[mTASK] Cl2 Fr1 K1 (R-3m), neutral Cl vacancy (V_Cl), 28-atom supercell: net spin moment of the cell = 1 μB, largest spin moment on one atom = 0.019 μB
[DFT (r2SCAN)] Ge2 Hf1 O9 Sr3 (P-3m1), Bi replacing Ge (Bi_Ge), 1 out of 6: net spin moment of the cell = 0.926 μB, largest spin moment on one atom = 0.157 μB
[DFT (r2SCAN)] rutile VO2 (P42/mnm), Cd replacing vanadium (Cd_V), 1 out of 8: spin polarisation near the Fermi level = 96.22 %, net spin moment of the cell = 5 μB, largest spin moment on one atom = 1.350 μB
[DFT-PBEsol] Cu2 In2 Ni1 Rh1 Zr2 (P-4m2), neutral Ni-on-Cu antisite (Ni_Cu) (site 1 of 2), supercell size: 32 atoms, reference: pure elements: formation energy = -0.36 eV
[DFT (r2SCAN)] Ir3 Ti2 Zr3 (P63/mcm), neutral Ir vacancy (V_Ir), supercell size: 32 atoms, reference: pure elements: formation energy = 3.83 eV
[hybrid DFT (HSE06)] Mg1 Si1 Te4 Tl2 (I-42m), (100) surface plane, 8.3 Å slab: ionization potential = 5.92 eV
[PET-OMAD-S (machine-learned potential)] Hg2SnSiAs4 (I-4), Tl substituting for Hg (site 2 of 2), 1 in 8: substitution energy = 0.27 eV
[hybrid DFT (HSE06)] N3 Sc1 W1 (P21/m): volume = 13.9 Å³/atom